First-principles data

compound, case, method, electron affinity [eV]
diamond cubic Si, "(110) slab, 15.5 Å film, hydrogen-capped", PBE, 3.8